a free-standing (001) film of 6 cation layers cut from polar orthorhombic (Pca21) ZrO2, polar axis c, 1×2 cell, with 2 × (OH⁻ added on the positive face and H⁺ added on the negative face), doped with 1 Sr for Zr and 1 O vacancy per 53 Å² cell, dopants in the outermost cation layer at the polarization's negative face by LDA on r2SCAN+rVV10 geometries (remark: the same calculation in r2SCAN+rVV10 missed its lab check) -> segregation energy from the film's middle (negative if favorable) -1.571 eV per Sr